DFT results

Task: estimate the r²SCAN+SOC result for Zr$_{16}$Zn$_{15}$Cu [Fm$\bar{3}$m].
Answer: electronic density of states near the Fermi level (within about 0.4 eV) 0.540 states/eV per atom

Task: estimate the vdW-DF3-opt1 result for a neutral Ag-on-Ir antisite in IrAg2Zn5 [C2/m] (32-atom cell).
Answer: electronic density of states near the Fermi level (within about 0.4 eV) 0.293 states/eV per atom

Q: What does HSE06+D3(BJ) give for a neutral Te vacancy (3-fold site) in InBi2Te4 [R-3m] (28-atom cell)?
A: The electronic density of states near the Fermi level (within about 0.4 eV) is 0.283 states/eV per atom.

Q: What does HISS give for neutral V$_\text{La}$ in LaAu$_2$Ge$_2$ [P4/nmm] (40-atom supercell)?
A: The electronic density of states near the Fermi level (within about 0.4 eV) is 0.312 states/eV per atom.

Q: What does HSE06 give for Cu$_3$PtZn [C2/c]?
A: The electronic density of states near the Fermi level (within about 0.4 eV) is 0.244 states/eV per atom.

Task: estimate the LDA result for U$_2$Ni$_3$Al [P6$_3$/mmc].
Answer: electronic density of states near the Fermi level (within about 0.4 eV) 1.937 states/eV per atom, spin polarisation in the vicinity of the Fermi level 9.83 % and maximum site-projected spin moment 0.476 Bohr magnetons

Task: estimate the optB88-vdW result for V$_3$Te [Pm$\bar{3}$n].
Answer: electronic density of states near the Fermi level (within about 0.4 eV) 0.677 states/eV per atom

Q: What does r2SCAN give for neutral C$_\text{Si}$ (site 1 of 6) in NbSi$_3$C$_4$ [Pm] (32-atom supercell)?
A: The electronic density of states near the Fermi level (within about 0.4 eV) is 0.200 states/eV per atom.

Q: What does r2SCAN give for FePt$_2$Ni$_5$ [Cmmm]?
A: The electronic density of states near the Fermi level (within about 0.4 eV) is 0.901 states/eV per atom, the spin polarisation in the vicinity of the Fermi level is -66.34 % and the maximum site-projected spin moment is 3.309 Bohr magnetons.

Task: estimate the r²SCAN+rVV10 result for Y$_2$CoPdC [P4/mmm].
Answer: electronic density of states near the Fermi level (within about 0.4 eV) 0.455 states/eV per atom

Q: What does PBEsol give for Zr substituting for Nb in NbRu2Ni [P4/mmm] (1 in 8)?
A: The electronic density of states near the Fermi level (within about 0.4 eV) is 0.856 states/eV per atom.

Task: estimate the PBEsol result for In$_\text{Ge}$ (site 1 of 3) in GeSiCSn [Cm] (site fraction 1/6).
Answer: electronic density of states near the Fermi level (within about 0.4 eV) 0.138 states/eV per atom

Q: What does PBEsol give for Cr$_3$PdN [R$\bar{3}$m] (remark: not the ground state; doubtful)?
A: The electronic density of states near the Fermi level (within about 0.4 eV) is 1.282 states/eV per atom.

Task: estimate the MS-PBEl result for AgIn2 [Fm-3m] (remark: doubtful).
Answer: electronic density of states near the Fermi level (within about 0.4 eV) 0.340 states/eV per atom

Q: What does LDA give for TiAl5 [Cmmm]?
A: The electronic density of states near the Fermi level (within about 0.4 eV) is 0.593 states/eV per atom.

Q: What does r2SCAN give for Sb substituting for V in VMoN2 [P-6m2] (1 in 9)?
A: The electronic density of states near the Fermi level (within about 0.4 eV) is 0.468 states/eV per atom.